PBEsol on HSE06 geometries predicts that substitutional aluminum on the lanthanum site adjacent to hydrogen at an interstitial site (Al_La–H_i) in hexagonal La2O3 (space group No. 164) (charge 0, spin 1/2, about C1 symmetry, nucleus: La with 7 O at 2.33 to 2.92 Å, 3.74 Å from the atom with the most spin) (remark: this charge is never the stable one; the cell is far too small for this state; the isotropic part lacks core polarization) has a ¹³⁹La isotropic hyperfine coupling constant of 56.5 MHz and a b(¹³⁹La) (A∥ = a_iso + 2b) of 5.95 MHz.